Simulation summary

r2SCAN+rVV10 gives a single Bi adatom at a close-packed step on the Au(100) surface (remark: this method missed its lab check on metal adatoms) an adsorption energy at the step's foot, from the free atom (negative if bound) of -3.505 eV.

DFT (PBEsol) gives the isolated Cr adatom on Cu(111) at an A step (square microfacet) (remark: the same calculation in r2SCAN+rVV10 missed its lab check on metal adatoms) an adsorption energy at the step's foot, from the free atom (negative if bound) of -3.242 eV.

r2SCAN+rVV10 predicts that a single Mn adatom at a close-packed step of Al(100) (remark: this method missed its lab check on metal adatoms; the adatom is metastable, as it's lower once it enters or rearranges the surface) has an adsorption energy at the step's foot, from the free atom (negative if bound) of -2.942 eV.

RPBE predicts that the isolated Al adatom on Pd(111) at an A step (square microfacet) (remark: the same calculation in r2SCAN+rVV10 missed its lab check on metal adatoms; the adatom is metastable, as it's lower once it enters or rearranges the surface; the slab's magnetism may be an artefact) has an adsorption energy at the step's foot, from the free atom (negative if bound) of -5.171 eV.

r2SCAN+rVV10 predicts that the isolated Ni adatom on Hf(0001) at an A step (square microfacet) (remark: this method missed its lab check on metal adatoms; the program warned about an electronic state; the slab's magnetism may be an artefact) has an adsorption energy at the step's foot, from the free atom (negative if bound) of -5.610 eV.

RPBE gives a single Pt atom adsorbed at the B step edge (triangular microfacet) of Rh(111) (remark: the same calculation in r2SCAN+rVV10 missed its lab check on metal adatoms) an adsorption energy at the step's foot, from the free atom (negative if bound) of -4.770 eV.